Calculated properties

* Ti(0001)-supported Sn2 cluster, without surface reaction: r²SCAN+rVV10 (remark: this method missed its lab check; the slab's magnetism may be an artefact) energy of the heaped or upright form less the flat-lying form 2.54 eV
* amorphous InGaZnO4 of low density (5.53 g/cm³), O atom (bonded to 1 In and 2 Ga at 1.83 to 2.16 Å), defect-free, quenched sample 4: LAK on r²SCAN geometries (remark: such values missed their lab check; a learned potential made the glass) ¹⁷O quadrupole coupling constant (C_Q) 3.51 MHz
* otherwise H-terminated Si(110), band of the wag of SiH2 bonded to Cl and Ge (one mode per cell) at the reacting site before the step SiH2Cl* → SiH* + HCl(g) (at two bonded surface atoms (Ge-SiH2Cl and Ge-H)), cell area 1.3 nm²: r²SCAN+rVV10 harmonic frequency 802 cm^-1, harmonic vibrational frequency upon H-to-D isotopic substitution 598 cm^-1
* amorphous Ga-Zn oxide (Ga:Zn = 1:2), O atom (neighbours Zn at 1.93 Å (which has 3 O), Zn at 2.04 Å (4 O), Zn at 2.07 Å (4 O), Zn at 2.11 Å (4 O); 2.14 Å from the defect) at an O vacancy (charge +1; the missing O was bonded to 4 Zn; nearest metals Zn at 1.8 Å, Zn at 2.2 Å, Zn at 2.2 Å, Zn at 2.5 Å and Zn at 3.3 Å): LAK on r²SCAN geometries (remark: not checked against measurements; a learned potential made the glass; it may ionize in a larger cell; this form is never the stable one in HSE06) one-third of the trace of the ¹⁷O hyperfine tensor -91.0 MHz, principal ¹⁷O HFCC (smallest in magnitude) -82.0 MHz, ¹⁷O hyperfine tensor eigenvalue of second-largest magnitude -82.0 MHz, largest-magnitude ¹⁷O A-tensor principal component -109 MHz
* reaction CCHCHCHC* → CHCHCHC* + C* on Si-terminated ZrSi2(021) (axes c < a < b): rev-vdW-DF2 (remark: this method missed its lab check) forward activation barrier from the adsorbed reactant 0.88 eV
* Y2Pt [Pnma], after r2SCAN structural relaxation, unit cell with b < a < c: PBEsol + Boltzmann transport with a constant mean free path (remark: the same calculation in r2SCAN missed its lab check; so anisotropic that a polycrystal's value can lie far from the mean) ordinary low-field Hall coefficient RH for B ∥ a at 295 K (negative for electrons) 0.049 ×10⁻¹⁰ m³/C, 295 K ordinary Hall coeff. (low field, B along b, − for electrons, + for holes) -3.67 ×10⁻¹⁰ m³/C, ordinary weak-field Hall coefficient at 295 K with the field along the c axis (negative for electron-like carriers) 3.44 ×10⁻¹⁰ m³/C, 295 K ordinary Hall coeff. (low field, avg. over directions, − for electrons, + for holes) -0.062 ×10⁻¹⁰ m³/C
* Hf on Zn's site with added H near the interface of amorphous Al2O3 on amorphous InGaZn4O7, 2.3 Å into the amorphous InGaZn4O7 from interface 1: HISS (remark: one site in one model; not checked against measurements) dissociation energy for release of a free H atom, defect charge q = +2 in both initial and final states 1.92 eV, detachment energy of hydrogen as a free atom when the Fermi level lies at the valence band edge of amorphous InGaZn4O7 5.13 eV, dissociation energy for release of a free H atom, EF at midgap of a-InGaZn4O7 3.43 eV, dissociation energy for release of a free H atom, EF = E_CBM of a-InGaZn4O7 3.03 eV
* the gas-phase dissociation WH2 → WH + H: ωB97M-V//ωB97X-D3(BJ) (remark: not checked against measurements) bond dissociation energy at 0 K 2.91 eV
* AlN (wurtzite), Mg content 4.17% and Ge content 4.17% of cation sites, no applied stress, one SQS realization with cell contents Al44Mg2Ge2N48: DFT (PBEsol) ε⊥^S (static, E ⊥ c) 8.35, static dielectric constant along c at fixed strain 9.88
* perovskite modification of CaHfO3, P21/c film in (111) orientation, strained -2% along both in-plane directions, a ≤ b ≤ c in the pseudocubic basis: DFT (PBEsol) (remark: the same calculation in PBEsol on the r2SCAN+rVV10 structure missed its lab check) aa component of the electronic dielectric tensor 4.39, high-frequency dielectric constant along b 4.48, ε^∞_cc 4.48
* bare (111) face of copper, RuO4 adsorbed on a full inhibitor layer of CF3COOH (bound by CF3COOH → C2O2F3* + ½ H2; 6.1 per nm²), 1.48 nm² supercell: transition-state theory on optB88-vdW//r²SCAN+rVV10 (remark: not checked against measurements; it binds more strongly between the inhibitors; rates may be too high at low temperature; with estimated vibrations) log10 of the rate constant for non-dissociative desorption in s⁻¹ at 150 °C 12.7
* intermediate of the gas-phase ligand exchange Ru(EtCp)2 + Al(CH3)3 → Ru(EtCp)(CH3) + Al(EtCp)(CH3)2, on the singlet surface, new bonds made with the old ones still present: ωB97X-D3(BJ) ΔS with respect to the free reactants at 298 K and 1 bar -186.4 J/(mol K), internuclear distance R(Ru–Al) of the additional bond between the two reactant fragments 2.74 angstrom, Mayer bond index of the additional Ru–Al bond joining the two reactants 0.16, internuclear distance R(Ru–H) of the additional bond between the two reactant fragments 2.12 angstrom, Mayer bond index of the additional Ru–H bond joining the two reactants 0.13, sum of Hirshfeld charges on the atoms of the first reactant 0.23 e
* α-quartz SiO2 [P3221], As on Si's site next to As on Si's site, charge +1, spin 1/2, about C1 symmetry: PBEsol on HSE06 geometries (remark: this charge is never the stable one) sum of As atomic spin populations 0.36 electrons, sum of O atomic spin populations 0.63 electrons, sum of Si atomic spin populations 0.02 electrons
* pristine NiAl (110) facet, I atom (in I3Ti; bonded to Ti; one of 2 alike) of reacted TiI4 (split into I3Ti (on Ni) and I (on Al and Ni)), adsorbate coverage of 1.08 per nm²: PBEsol ΔSCF on r²SCAN+rVV10 geometries (remark: not checked against measurements; other products may be lower) core-level I 3d5/2 binding-energy shift (relative to I bonded to Ti in gaseous titanium tetraiodide, after adding the adsorbate-free surface's work function) -1.74 eV
* wurtzite GaN [P63mc], (F_i + P_N) complex, energetically preferred configuration in each charge state: hybrid DFT (HSE06) (remark: not checked against measurements) lowest principal value of the defect elastic dipole, q = +1, Fermi energy at the valence-band maximum (expansion positive) 22.2 eV, intermediate principal value of the force dipole tensor (elastic dipole, positive for dilation of the crystal) in the +1 charge state, EF at the valence band top 28.5 eV, maximum eigenvalue of the elastic dipole tensor Pij for q = +1 and EF = E_VBM (positive = expansive) 31.1 eV
* Zr2Sb [I4/mmm], r2SCAN structure: LAK + Boltzmann transport with a constant mean free path (remark: the same calculation in r2SCAN missed its lab check; so anisotropic that a polycrystal's value can lie far from the mean) ordinary low-field Hall coefficient RH for B ∥ a at 295 K (negative for electrons) 4.12 ×10⁻¹⁰ m³/C, ordinary weak-field Hall coefficient at 295 K with the field along the c axis (negative for electron-like carriers) 0.657 ×10⁻¹⁰ m³/C, 295 K ordinary Hall coeff. (low field, avg. over directions, − for electrons, + for holes) 2.96 ×10⁻¹⁰ m³/C
* GaN (wurtzite), Mg content 8.33% and Nb content 4.17% of cation sites, no applied stress, one SQS realization with cell contents Ga42Mg4Nb2N48: DFT (LDA) (remark: the same calculation in r2SCAN+rVV10 missed its lab check) high-frequency dielectric constant perpendicular to the c axis 5.83, ion-clamped dielectric constant parallel to c 6.04
* bare Ru(0001), reaction Ta(NMe2)5 → C10H29N5Ta* + H* (by C-H scission; Ta(NMe2)5 = pentakis(dimethylamido)tantalum) at a full inhibitor layer of bis(dimethylamino)dimethylsilane (bound by SiMe2(NMe2)2 → SiC6H17N2* + ½ H2; 1.9 per nm²), 1.57 nm² cell, gas at 10 Pa: transition-state theory on optB88-vdW//r²SCAN+rVV10 (remark: not checked against measurements; a product has no bond to the surface, and might desorb; an unconfirmed saddle; assumes that the H is carried off; the inhibitors move aside, over an unknown barrier; with estimated vibrations) lg(r_net / s⁻¹) per site, competing pathways excluded, T = 150 °C -13.6, lg(r_net / s⁻¹) per site, competing pathways excluded, T = 250 °C -12.2, lg(r_net / s⁻¹) per site, competing pathways excluded, T = 350 °C -11.2
* the gas-phase dissociation SbMe2(SMe) → SbMe2 + SMe: ωB97M-V//ωB97X-D3(BJ) (remark: not checked against measurements) bond dissociation energy at 0 K 2.51 eV
* scission of surface-bound CCHCHCHCCHCH2CO into surface-bound CH2CHCCHCHCHC and CO on Rh(111): optB88-vdW//rev-vdW-DF2 (remark: not checked against measurements) ΔE_rxn (species adsorbed separately) -0.87 eV
* gas-phase dissociation GeEtCl → GeEt + Cl: r²SCAN-D4//ωB97X-D3(BJ) (remark: not checked against measurements) bond dissociation energy at 0 K 4.20 eV
* gas-phase ion-pair dissociation e⁻ + NbF2Cl2 → NbFCl2⁺ + F⁻ + e⁻: B2GP-PLYP-D3(BJ)//ωB97X-D3(BJ) (remark: not checked against measurements) thermochemical reaction threshold ΔE(0 K) 10.34 eV
* [1-210] symmetric tilt grain boundary with (30-34) boundary plane in hcp Os: RPBE (remark: not checked against measurements) work of separation (W_sep) 4.66 J/m²
* decomposition of adsorbed Al(Me-amd)Cl2 into adsorbed Al(Me-amd)Cl and one chlorine adatom on the Al/Co-terminated (110) surface of CoAl, Me-amd: N,N'-dimethylacetamidinate: rev-vdW-DF2 (remark: this method missed its lab check; close to its periodic image, so may depend on the cell's size) forward activation barrier from the adsorbed reactant 0.21 eV, ETS relative to the gas-phase reactant -1.81 eV